compound; case; theory; remark; minimum activation energy for a single proton jump to another O, charge state +1 [eV]
interstitial hydrogen in low-density amorphous InGaZnO4 (5.24 g/cm³); mean over 3 sites with 1 In + 2 Zn around the hydroxyl's O; HSE06; "a learned potential made the glass; not checked against measurements"; 0.65